DFT results

In on Ge's site in free-standing monolayer GeSe (puckered) by HSE (remark: such sites, shapes and spins missed their lab check) → μ_spin, net, at charge -1 0.0 Bohr magnetons, d_min(In–Se) in charge state -1 2.97 Å, net Bader charge of In in the -1 charge state 0.58 e
a 4-atom Ag cluster on bare Ge(100), with buckled dimers (p(2×2)), unreacted with the surface by GGA-PBEsol (remark: the same calculation in r2SCAN+rVV10 missed its lab check; may include a change of the surface itself; an atom lies within the surface) → energy of the heaped or upright form less the flat-lying form 0.57 eV
Si–N bond-breaking reaction between H₃PO₄ and Si(NH₂)₃-NHSiH₃ (silicon nitride in the cluster approximation) under aqueous conditions, associative pathway, 3 additional explicit waters, etchant concentration 1 mol/L by DLPNO-CCSD(T)/CBS//B3LYP-D4 plus ωB97M-V/SMD solvation (remark: this method missed its lab check; the change with temperature is unreliable; probably overstates the barrier, as another protonated group would leave first; ωB97M-V's Si-N barriers are far below those from measured etch rates) → base-10 logarithm of the per-bond Eyring rate in s⁻¹ at 80 °C and an etchant concentration of 1 mol L⁻¹ 3.4, base-10 logarithm of the per-bond Eyring rate in s⁻¹ at 160 °C and an etchant concentration of 1 mol L⁻¹ 5.0
cubic W (Im-3m, no. 229), step along [1-10] on the (110) surface, vicinal (9 9 -2), 14.2 Å terraces, step height 1 ML, no reconstruction, W site with CN = 11 for r_cut = 3.28 Å by GGA-PBEsol → z − z_bulk (z along the outward normal of the vicinal surface) 0.01 Å, average bond length change relative to bulk -0.4 %, centroid of the occupied d-projected DOS with respect to E_F -2.56 eV
2-atom Co cluster on H-passivated Si(111) with one H per surface Si atom, most stable isomer identified, with any surface reaction by r2SCAN+rVV10 (remark: this method missed its lab check; an atom lies within the surface; includes the cost of raising sunken adatoms to the surface; it reacts with the surface, and a lower structure may well be missing) → energy released per atom when isolated adatoms aggregate into the cluster (positive if exothermic) -0.10 eV
4H-SiC (P6₃mc, no. 186), point defect Fe(C), 4H structure, C(k) site, charge state 0, Fe off-site as in an interstitial–vacancy complex by r²SCAN → distance of the iron atom from its nominal lattice position 1.10 Å
peroxide O-O dimer (self-trapped holes, defect charge +2) in amorphous In-Ga-O (1:1 In:Ga), in the few-Å vicinity of a VBM O atom, initially threefold coordinated (Ga 1.91 Å, In 2.04 Å, In 2.13 Å) by HISS (remark: a learned potential made the glass; not checked against measurements, and a related check on crystals missed; a single hole may be bound too weakly; one site in one model) → effective correlation energy U -0.02 eV
the reaction MoF6* + SiCl3* → MoF5* + SiCl3F* on Si-terminated Mo3Si(110) by harmonic transition-state theory on r2SCAN+rVV10//rev-vdW-DF2 (remark: the same calculation in rev-vdW-DF2 missed its lab check on barriers; the saddle is only one stage's, and another may be higher; DFT didn't follow the whole path) → lg(k_f/s⁻¹) at 200 °C, site-normalised, unit coverages 0.2, lg(k_f/s⁻¹) at 300 °C, site-normalised, unit coverages 2.0, lg(k_f/s⁻¹) at 400 °C, site-normalised, unit coverages 3.3, log₁₀(k_−1/s⁻¹), reverse step, per site with θ = 1 for each reacting adsorbate, T = 300 °C -0.2
gas-phase dissociation BuPO3H2 → nBu + PO(OH)2, parent molecule: butylphosphonic acid by r2SCAN-D4//ωB97X-D3(BJ) (remark: not checked against measurements) → dissociation energy at 0 K 3.52 eV
unsupported 8-cation-layer (100) slab cleaved from ferroelectric o-HfO₂ (Pca21), polar direction c, at the film's own equilibrium in-plane lattice, areas of the bulk-truncated cell, no surface passivation by r2SCAN+rVV10 (remark: not checked against measurements) → lower principal in-plane strain from the bulk's lattice (positive if tensile) -2.94 %, higher principal in-plane strain from the bulk's lattice (positive if tensile) 3.02 %, energy gained by relaxing the in-plane lattice 33.0 meV per cation
perovskite SrTiO₃ supercell of 4 formula units with 1 Ti replaced by Sc and 1 H added interstitially, lowest-energy config. found, stress = 0, SG P1, pseudocubic a ≤ b ≤ c by DFT-LDA (remark: not checked against measurements; omits the quantum motion that keeps real SrTiO3 non-polar; includes local shifts around the defects) → mean Ti polar displacement along the a axis 0.001 Å, mean Ti polar displacement ⟨u_b⟩ 0.037 Å, polar displacement parallel to c averaged over titanium sites 0.086 Å
gas-phase reaction Zn(NMe2)2 + H2O → Zn(NMe2)(OH) + HNMe2 by r2SCAN-D4//PBE0-D3(BJ) (remark: not checked against measurements; the saddle lies below the separated products; the reactants first form a complex; the barrier from the reactants' complex may be much higher) → one-step activation enthalpy at 298 K relative to the separated reactants -37.8 kJ/mol